Q: What does HSE06 on r2SCAN geometries give for an O atom (bonded to 3 In and 1 Ga; 3.47 Å from the defect) at interstitial H (charge -1; as H on metal; nearest metals In at 1.8 Å, Ga at 1.9 Å, Ga at 2.5 Å, Ga at 2.8 Å and In at 3.8 Å) in InGaZnO₄ (amorphous, quench rate = 3 K/ps) (remark: such values missed their lab check; a learned potential made the glass; usually not the lowest form at this charge; includes a lasting rearrangement of the glass)?
A: The electric quadrupole coupling constant C_Q of the O-17 nucleus is -2.60 MHz.